Calculated properties

compound	system	method	sphere-integrated magnetic moment on the Mo after 13.99 fs [μB]	sphere-integrated magnetic moment on the Mo after 27.19 fs [μB]	sphere-integrated magnetic moment on the Mo after 42.59 fs [μB]	sphere-integrated magnetic moment on the Mo after 60.19 fs [μB]	sphere-integrated magnetic moment on the Mo after 79.99 fs [μB]	sphere-integrated magnetic moment on the Mo after 106.39 fs [μB]
H/Mo(110) at a coverage of 7.2 atoms/nm²	recoil ejection of Mo from the surface, kick along the outward normal to Mo, 10 Mo-Mo and 2 Mo-H bonds to the surface, 1.11 Å below the highest atom, 0.84 nm² cell at 0 K, one trajectory at 8.211 eV recoil	r²SCAN molecular dynamics	0.00	2.13	2.94	3.69	4.03	4.30